cubic MnNi2Zn (space group Fm-3m, cubic), neutral vacancy on the nickel sublattice (VNi), 32-atom cell; r²SCAN+rVV10; density of states within about 0.4 eV of the Fermi level 0.360 states/eV per atom; spin polarisation near the Fermi level -4.51 %; net spin moment of the cell 37.96 μB; largest spin moment on one atom 3.792 μB
Zr5NO2 (space group C2/c), (110) surface, 9.8 Å film; r²SCAN; density of states within about 0.2 eV of the Fermi level 0.620 states/eV per atom
1T-platinum disulphide, gallium substituting for platinum (GaPt), 1 in 9; rVV10; substitution energy -0.1 eV
4H(a)-tantalum(IV) selenide, sheet, 2 layers; rVV10; calculated band gap 0.0 eV [measured: bulk TaSe2 (2H, P63/mmc): band gap = 0 eV (a metal, no gap)]